First-principles data

| crystal | space group | system | theory | remark | result |
|---|---|---|---|---|---|
| tetragonal PdTl₂Br₂Cl₄ | I4/mmm | (100) facet, t_film = 13.9 Å | hybrid DFT (HSE06) | - | ionization potential (IP) 7.68 eV |
| monoclinic IrPd₃Ge₂Si₂ | Pm | As_Ge (site 2 of 2), As doping level: 12.5% | DFT (r2SCAN) | - | density of states N(E) averaged over approximately E_F ± 0.4 eV 0.253 states/eV per atom |
| monoclinic Nb₅Ru | C2/m | Sc_Nb (site 1 of 3), 1 out of 20 | HSE12s | - | density of states N(E) averaged over approximately E_F ± 0.4 eV 0.746 states/eV per atom |
| tetragonal V₃Mo₅ | P4/mmm | - | DFT-LDA | doubtful: it includes the strain energy of another functional's geometry | formation energy -0.11 eV/atom |
| La2TiN2S2 | I4/mmm | - | hybrid DFT (HSE06) | - | unit-cell edge length a 4.067 angstrom; unit-cell parameter c 14.70 angstrom; density ρ 5.708 g/cc; ⟨d_NN⟩ 2.361 angstrom; mean nearest-neighbour distance of S 2.545 angstrom |
| hexagonal Ta₅As₂P₃ | P6̄m2 | Sb_P (site 2 of 2), 1 out of 9 | DFT (r2SCAN) | - | unit-cell edge length a 3.374 angstrom; unit-cell parameter c 16.99 angstrom; mean distance between the dopant and its 6 nearest neighbours 2.690 angstrom; relative change in volume per atom 2.174 % |
| orthorhombic Zr₃RuO | Cmcm | (110) facet, t_film = 6.3 Å | HSE12 | - | density of states N(E) averaged over approximately E_F ± 0.2 eV 0.297 states/eV per atom |
| monoclinic SnGe₁₁Si₂ | Cm | V_Si× (site 1 of 2), 42-atom supercell, referenced to the pure elements | SevenNet-0 (machine-learned potential) | doubtful | ΔE_f 1.30 eV |
| monoclinic FeRhCo₂N | P2/m | P_N, 1 out of 6 | DFT (r2SCAN) | - | energy of substitution 1.34 eV |
| Ti2NiAl | I4/mmm | (100) surface, 10.3 Å film | hybrid DFT (HSE06) | - | density of states N(E) averaged over approximately E_F ± 0.2 eV 0.577 states/eV per atom |
| tetragonal Ti₂VFe | P4/mmm | - | SevenNet-l3i5 (machine-learned potential) | - | frequency of the lowest Γ-point optical mode (negative values denote imaginary frequencies) 143.6 cm⁻¹ |
| triclinic PbSnS₂ | P1 | In_Sn (site 3 of 3), 1 out of 6 | hybrid DFT (HSE06) | - | calculated gap between the highest occupied and lowest unoccupied levels 0.000 eV |
| monoclinic Sc₄BiAs₂ | P2₁/m | Sn_Bi, 1 out of 4 | DFT (PBEsol) | - | density of states N(E) averaged over approximately E_F ± 0.4 eV 0.644 states/eV per atom |
| orthorhombic Rh₂AgZn₃ | Cmmm | V_Ag×, simulation box of 24 atoms | DFT-LDA | - | density of states N(E) averaged over approximately E_F ± 0.4 eV 0.286 states/eV per atom |
| Sr2SnO4 | Pbam | In substituting for Sn, 1 in 4 | DFT (r2SCAN) | - | total magnetic moment per cell 1 Bohr magnetons; maximum atom-resolved spin moment 0.182 Bohr magnetons |
| NbIr | - | film, in (101) orientation,, t ≈ 9 Å, outermost Nb atoms replaced with V | DFT (PBEsol) | - | ⟨d_NN⟩ 2.594 angstrom; thickness between the outermost atoms 6.590 angstrom; substituent–host nearest-neighbor distance in the film 2.547 angstrom |
| CaC6 | R-3m | - | DFT (r2SCAN) | - | formation energy -0.16 eV/atom |
| tetragonal B₄P₂AsSb | P4̄m2 | V_As×, simulation box of 32 atoms | vdW-DF2 | - | total magnetic moment per cell 0.998 Bohr magnetons; maximum atom-resolved spin moment 0.100 Bohr magnetons |
| Ti₆NiAs₂ | - | film, in (101̄0) orientation,, ca. 12 Å thick, in the ordered crystal's own setting, outermost Ti sites occupied by Zr | DFT (PBEsol) | - | ⟨d_NN⟩ 2.518 angstrom; thickness between the outermost atoms 10.82 angstrom; substituent–host nearest-neighbor distance in the film 2.679 angstrom |
| tetragonal WPt₆In | P4/mmm | Cd_In, 1 out of 4 | DFT (PBEsol) | - | energy of substitution 0.15 eV |
| tetragonal SrPt₂Cd₄ | P4₂/mnm | Ir_Pt, 1 out of 8 | DFT (PBEsol) | - | density of states N(E) averaged over approximately E_F ± 0.4 eV 0.374 states/eV per atom |
| K4InBr5 | I4/m | - | HISS | - | calculated lowest direct band-gap energy E_dir 3.971 eV; directional harmonic mean hole mass ⟨1/m_h*⟩⁻¹ 0.752 m_e |
| Ag2HgGeTe4 | I-4 | neutral Ag vacancy (site 2 of 2), 32-atom cell, from the pure elements | DFT (r2SCAN) | - | ΔE_f 0.62 eV |
| orthorhombic Fe₃B₄ | Immm | C_B (9-fold site), 1 out of 20 | PET-OMat-S (machine-learned potential) | - | energy of substitution 1.89 eV |